Compound; Symmetry; Functional; Result
YVIr2Sb2; Pmn21; r2SCAN; "mean atoms-in-molecules (AIM) charge on Y 1.69 e; mean atoms-in-molecules (AIM) charge on V 1.27 e; mean atoms-in-molecules (AIM) charge on Ir -1.50 e; mean atoms-in-molecules (AIM) charge on Sb 0.02 e"
La4Ag2InAl intermetallic; #166; r2SCAN; "mean atoms-in-molecules (AIM) charge on La 1.25 e; mean atoms-in-molecules (AIM) charge on Ag -1.06 e; mean atoms-in-molecules (AIM) charge on In -1.41 e; mean atoms-in-molecules (AIM) charge on Al -1.45 e"
barium nickel sulfide (BaNi2S3); #63; r2SCAN; "mean atoms-in-molecules (AIM) charge on Ba 1.54 e; mean atoms-in-molecules (AIM) charge on Ni 0.58 e; mean atoms-in-molecules (AIM) charge on S -0.90 e"
strontium zinc antimonide (SrZn2Sb2); #62; r2SCAN+rVV10; "mean atoms-in-molecules (AIM) charge on Sr 1.45 e; mean atoms-in-molecules (AIM) charge on Zn 0.26 e; mean atoms-in-molecules (AIM) charge on Sb -0.98 e"
nickel aluminum silicide (Ni9AlSi2); #123; r2SCAN; "mean atoms-in-molecules (AIM) charge on Ni -0.33 e; mean atoms-in-molecules (AIM) charge on Al 2.06 e; mean atoms-in-molecules (AIM) charge on Si 0.46 e"
FeRhPtZn intermetallic; #216; r2SCAN; "mean atoms-in-molecules (AIM) charge on Fe 0.84 e; mean atoms-in-molecules (AIM) charge on Rh -0.44 e; mean atoms-in-molecules (AIM) charge on Pt -0.94 e; mean atoms-in-molecules (AIM) charge on Zn 0.54 e"
La6AgZn3; P21/m; r2SCAN; "mean atoms-in-molecules (AIM) charge on La 0.85 e; mean atoms-in-molecules (AIM) charge on Ag -1.41 e; mean atoms-in-molecules (AIM) charge on Zn -1.23 e"
La2Co3CuGe4; P-4m2; r2SCAN; "mean atoms-in-molecules (AIM) charge on La 1.52 e; mean atoms-in-molecules (AIM) charge on Co -0.33 e; mean atoms-in-molecules (AIM) charge on Cu -0.21 e; mean atoms-in-molecules (AIM) charge on Ge -0.46 e"
cesium copper tantalum selenide (CsCu2TaSe4); #40; r2SCAN+rVV10; "mean atoms-in-molecules (AIM) charge on Cs 0.82 e; mean atoms-in-molecules (AIM) charge on Cu 0.34 e; mean atoms-in-molecules (AIM) charge on Ta 1.72 e; mean atoms-in-molecules (AIM) charge on Se -0.81 e"
neodymium tungsten carbide (Nd2WC2); #136; r2SCAN; "mean atoms-in-molecules (AIM) charge on Nd 1.32 e; mean atoms-in-molecules (AIM) charge on W 0.88 e; mean atoms-in-molecules (AIM) charge on C -1.77 e"
gold titanium sulfide (AuTiS2); #166; r2SCAN; "mean atoms-in-molecules (AIM) charge on Au 0.17 e; mean atoms-in-molecules (AIM) charge on Ti 1.73 e; mean atoms-in-molecules (AIM) charge on S -0.95 e"
BaZnSn3; I4mm; r2SCAN; "mean atoms-in-molecules (AIM) charge on Ba 1.28 e; mean atoms-in-molecules (AIM) charge on Zn -0.11 e; mean atoms-in-molecules (AIM) charge on Sn -0.39 e"
Dy(SeO3)Cl; #62; r2SCAN; "mean atoms-in-molecules (AIM) charge on Dy 2.26 e; mean atoms-in-molecules (AIM) charge on Se 2.14 e; mean atoms-in-molecules (AIM) charge on Cl -0.77 e; mean atoms-in-molecules (AIM) charge on O -1.21 e"
thallium magnesium tin chloride (Tl2MgSnCl6); #14; r2SCAN+rVV10; "mean atoms-in-molecules (AIM) charge on Tl 0.77 e; mean atoms-in-molecules (AIM) charge on Mg 1.74 e; mean atoms-in-molecules (AIM) charge on Sn 1.37 e; mean atoms-in-molecules (AIM) charge on Cl -0.77 e"
strontium titanium molybdenum oxide (Sr2TiMoO6); #47; r2SCAN+U; "mean atoms-in-molecules (AIM) charge on Sr 1.64 e; mean atoms-in-molecules (AIM) charge on Ti 2.36 e; mean atoms-in-molecules (AIM) charge on Mo 2.34 e; mean atoms-in-molecules (AIM) charge on O -1.33 e"
strontium cerium osmium oxide (Sr2CeOsO6); #14; r2SCAN; "mean atoms-in-molecules (AIM) charge on Sr 1.62 e; mean atoms-in-molecules (AIM) charge on Ce 2.23 e; mean atoms-in-molecules (AIM) charge on Os 2.09 e; mean atoms-in-molecules (AIM) charge on O -1.26 e"
Ba5In4Po4S7; #44; r2SCAN+rVV10; "mean atoms-in-molecules (AIM) charge on Ba 1.48 e; mean atoms-in-molecules (AIM) charge on In 0.97 e; mean atoms-in-molecules (AIM) charge on Po -0.71 e; mean atoms-in-molecules (AIM) charge on S -1.21 e"
Tl4HgI6; P4/mnc; r2SCAN+rVV10; "mean atoms-in-molecules (AIM) charge on Tl 0.61 e; mean atoms-in-molecules (AIM) charge on Hg 0.46 e; mean atoms-in-molecules (AIM) charge on I -0.48 e"
Zr2NiSi3; Fmmm; r2SCAN; "mean atoms-in-molecules (AIM) charge on Zr 1.58 e; mean atoms-in-molecules (AIM) charge on Ni -1.30 e; mean atoms-in-molecules (AIM) charge on Si -0.62 e"
MgPt2In2 intermetallic; #59; r2SCAN; "mean atoms-in-molecules (AIM) charge on Mg 1.62 e; mean atoms-in-molecules (AIM) charge on Pt -1.46 e; mean atoms-in-molecules (AIM) charge on In 0.65 e"
Fr2SiO2(OH)2; #2; r2SCAN; "mean atoms-in-molecules (AIM) charge on Fr 0.88 e; mean atoms-in-molecules (AIM) charge on H 0.63 e; mean atoms-in-molecules (AIM) charge on Si 3.29 e; mean atoms-in-molecules (AIM) charge on O -1.58 e"
Th5GeSe4; Immm; r2SCAN+rVV10; "mean atoms-in-molecules (AIM) charge on Th 1.70 e; mean atoms-in-molecules (AIM) charge on Ge -1.98 e; mean atoms-in-molecules (AIM) charge on Se -1.63 e"
strontium manganese iron carbide (SrMnFeC2); #119; r2SCAN; "mean atoms-in-molecules (AIM) charge on Sr 1.38 e; mean atoms-in-molecules (AIM) charge on Mn 0.93 e; mean atoms-in-molecules (AIM) charge on Fe 0.60 e; mean atoms-in-molecules (AIM) charge on C -1.46 e"
Np2AsON; #156; r2SCAN; "mean atoms-in-molecules (AIM) charge on Np 2.04 e; mean atoms-in-molecules (AIM) charge on As -1.26 e; mean atoms-in-molecules (AIM) charge on O -1.28 e; mean atoms-in-molecules (AIM) charge on N -1.54 e"
Ba2RhGa intermetallic; #160; r2SCAN+rVV10; "mean atoms-in-molecules (AIM) charge on Ba 0.78 e; mean atoms-in-molecules (AIM) charge on Rh -1.31 e; mean atoms-in-molecules (AIM) charge on Ga -0.25 e"
strontium nickel antimonide (Sr3Ni2Sb4); #12; r2SCAN+rVV10; "mean atoms-in-molecules (AIM) charge on Sr 1.40 e; mean atoms-in-molecules (AIM) charge on Ni -0.51 e; mean atoms-in-molecules (AIM) charge on Sb -0.80 e"
thallium silver neptunium sulfide (Tl2AgNp3S8); #8; r2SCAN+rVV10; "mean atoms-in-molecules (AIM) charge on Tl 0.66 e; mean atoms-in-molecules (AIM) charge on Ag 0.55 e; mean atoms-in-molecules (AIM) charge on Np 2.03 e; mean atoms-in-molecules (AIM) charge on S -0.99 e"
magnesium germanide (Mg2Ge); #129; r2SCAN; "mean atoms-in-molecules (AIM) charge on Mg 1.52 e; mean atoms-in-molecules (AIM) charge on Ge -3.05 e"
zirconium nickel aluminum carbide (Zr3NiAl2C); #227; r2SCAN; "mean atoms-in-molecules (AIM) charge on Zr 1.45 e; mean atoms-in-molecules (AIM) charge on Ni -2.39 e; mean atoms-in-molecules (AIM) charge on Al 0.16 e; mean atoms-in-molecules (AIM) charge on C -2.27 e"
Zr2Pt9Ga intermetallic; #123; r2SCAN; "mean atoms-in-molecules (AIM) charge on Zr 1.96 e; mean atoms-in-molecules (AIM) charge on Pt -0.54 e; mean atoms-in-molecules (AIM) charge on Ga 0.95 e"
C12H8P8; #2; r2SCAN+rVV10; "mean atoms-in-molecules (AIM) charge on C -0.22 e; mean atoms-in-molecules (AIM) charge on H 0.07 e; mean atoms-in-molecules (AIM) charge on P 0.27 e"
C36 HfFe2; P63/mmc; r2SCAN; "mean atoms-in-molecules (AIM) charge on Hf 1.30 e; mean atoms-in-molecules (AIM) charge on Fe -0.65 e"